When Hf₂MnN₄ in P6₃/mmc is calculated with r2SCAN, the ρ is 9.71 g/cm³, the energy above the convex hull of competing phases is 121 meV atom⁻¹, the atomisation energy per atom is 6.31 eV atom⁻¹ and the DOS at the Fermi level is 0.23 per eV per atom.

When Ga₂ZnOs₂ in I4/mmm is calculated with r2SCAN, the ρ is 13.96 g/cm³, the energy above the convex hull of competing phases is 267 meV atom⁻¹, the atomisation energy per atom is 4.59 eV atom⁻¹ and the DOS at the Fermi level is 0.74 per eV per atom.

We ran HSE06 on ScZn₂CuS₄ in I4̄2m and found that its volume per atom is 20.6 A^3/atom.

We ran r2SCAN on Ta₃Hf₂C₅ in C2/m and found that its shear modulus is 222 GPa and its Young modulus is 534 GPa.

When the (102) surface plane of B₂AsP in I4̄2d is calculated with r2SCAN+rVV10, the specific surface energy is 2.04 J/m^2.

We ran HSE06 on ThB₂O₅ in I4̄2d and found that its calculated minimum direct band gap is 5.63 eV and its ρ is 7.20 g/cm³. In experiments on ThB2O5 (monoclinic, C2/m), the density is 5.502 g/cm³ (calculated from lattice constants, X-ray).

We ran r2SCAN on AlInCd₄Mg₁₀Tl₂Se₁₆ in Pm and found that its calculated energy band gap is 1.67 eV.

We ran r2SCAN+U on KLiCa₂Mn₂V₄P₆O₂₄ in P1 and found that its net magnetic moment μ is 0.00 μ_B/atom.

We ran HSE06 on AlMg₃CuTe₅ in P3m1 and found that its calculated energy band gap is 0.71 eV.

We ran r2SCAN on Ac₂Si₂S₇ in P1̄ and found that its E_f is -1.64 eV atom⁻¹.

We ran r2SCAN on InBrF₂ in C222₁ and found that its volume per atom is 18.5 A^3/atom.

We ran r2SCAN+rVV10 on Ac2GaN3 in Cmc21 and found that its volume per atom is 17.6 A^3/atom.

We ran r2SCAN on the (110) surface plane of N₃H₁₂LiSn₄F₁₂ in P1 and found that its specific surface energy is 0.15 J/m^2.

We ran r2SCAN on a neutral C vacancy in Nb10C7 in C2/m and found that its net moment change per monovacancy (ΔM_vac) is 0.00 μB.

We ran r2SCAN+rVV10 on AlGa₆As₄Te₄ in F4̄3m and found that its ρ is 5.31 g/cm³, its energy above the convex hull of competing phases is 73 meV atom⁻¹, its atomisation energy per atom is 3.32 eV atom⁻¹ and its DOS at the Fermi level is 0.24 per eV per atom.

We ran r2SCAN on a neutral missing oxygen atom (v(O)) in TaZrRa₂O₆ in R3̄m (O-rich) and found that its defect formation energy is 7.09 eV.